Computed values

Calculations on BaHfIrAl in F-43m with hybrid DFT (HSE06) (remark: doubtful: two programs disagree under PBEsol) yield an E_f of 0.0 eV atom⁻¹.
Calculations on CdHfN2 in I41/amd with DFT-PBEsol yield an E_f of -0.8 eV atom⁻¹.
With DFT-PBEsol, we obtain for Ti6GaO in R-3 an E_f of -0.9 eV atom⁻¹.
Calculations on In2AlBSb4 in Amm2 with DFT (r2SCAN) yield an E_f of 0.1 eV atom⁻¹.
With DFT (r2SCAN), we obtain for Mn2Co3Al in Cmmm an E_f of -0.3 eV atom⁻¹.
With SCAN, we obtain for BaCdSe2 in P63/mmc an E_f of -1.4 eV atom⁻¹.
Calculations on CuGaS2 in P63/mmc with DFT-PBEsol yield an E_f of -0.4 eV atom⁻¹.
Calculations on CuCdScS3 in Cm with DFT-PBEsol yield an E_f of -1.0 eV atom⁻¹.
With hybrid DFT (HSE06), we obtain for AuAg2Sn2Sb in R-3m (remark: doubtful: it includes the strain energy of another functional's geometry) an E_f of 0.2 eV atom⁻¹.
With DFT (r2SCAN), we obtain for ScCuS2 in P-421m an E_f of -1.5 eV atom⁻¹.
With DFT (LDA), we obtain for Ga3P2As in Pmm2 (remark: doubtful: it includes the strain energy of another functional's geometry) an E_f of -0.4 eV atom⁻¹.
Calculations on NiCu2 in C2/m with DFT-PBEsol yield an E_f of 0.0 eV atom⁻¹.